DFT results

crystal; space group; theory; calculated offset of the absorption onset above the band gap [eV]; lowest photon energy with direct absorption coefficient α_dir ≥ 10 μm⁻¹ [eV]; optical absorption coefficient for vertical transitions at a wavelength of 589 nm [per μm]; ideal PCE at 0.5 μm absorber thickness (direct transitions only) [%]
SrCuScTeS2; Cmcm; r2SCAN shifted to the HSE06 gap; 1.06; 2.52; 2.4; 17.7
RbPbVS4; P21/m; r2SCAN+rVV10 shifted to the HSE06 gap; 0.15; 2.67; 0.00; 10.6